Computed values

r2SCAN, for its lowest face run on trirutile-type MgBi2O6 finished: surface formation energy per unit area = 1.02 J/m^2, ionisation energy (IE) for this crystal face = 6.30 eV
r2SCAN, for its lowest face run on Nb3Ge2 (P4/mbm) finished: surface formation energy per unit area = 1.73 J/m^2, workfunction ϕ = 4.20 eV
r2SCAN, for its lowest face run on ε-Hf3N2 finished: surface formation energy per unit area = 1.81 J/m^2, workfunction ϕ = 3.26 eV
r2SCAN+U, for its lowest face run on K2NiF4-type CoLa2O4 finished: surface formation energy per unit area = 0.86 J/m^2
r2SCAN+rVV10, for its lowest face run on Cu11Ba3 (Immm) finished: surface formation energy per unit area = 0.95 J/m^2, workfunction ϕ = 2.98 eV
r2SCAN, for its lowest face run on Ti3CSe (Cmcm) finished: surface formation energy per unit area = 0.98 J/m^2, workfunction ϕ = 4.32 eV
r2SCAN, for its lowest face run on Nb3Sr4O10 (I4/mmm) finished: surface formation energy per unit area = 0.82 J/m^2, workfunction ϕ = 2.08 eV
r2SCAN, for its lowest face run on LaNi2PtB (Imma) finished: surface formation energy per unit area = 1.39 J/m^2, workfunction ϕ = 3.29 eV
r2SCAN, for its lowest face run on AlY (Cmcm) finished: surface formation energy per unit area = 0.83 J/m^2, workfunction ϕ = 3.07 eV
r2SCAN+D4, for its lowest face run on β-As2Te3 finished: surface formation energy per unit area = 0.15 J/m^2, ionisation energy (IE) for this crystal face = 4.97 eV
r2SCAN+rVV10, for its lowest face run on alpha-Sn3Co finished: surface formation energy per unit area = 0.70 J/m^2, workfunction ϕ = 4.37 eV
r2SCAN, for its lowest face run on Sr2FeO4 (I4/mmm) finished: surface formation energy per unit area = 0.65 J/m^2, workfunction ϕ = 2.54 eV